DFT results

| Compound | Space group | System | Functional | Formation energy at the VBM for charge state +2 [eV] | Formation energy at the VBM for charge state +1 [eV] | Formation energy at the VBM for charge state 0 [eV] | Formation energy at the VBM for charge state -1 [eV] | Formation energy at the VBM for charge state -2 [eV] |
|---|---|---|---|---|---|---|---|---|
| orthorhombic HfO4Zr | Cmmm | Ti dopant on a Zr site, in the growth that favours it most | r2SCAN with HSE06 band edges | -0.30 | -0.28 | 0.32 | 4.16 | 9.06 |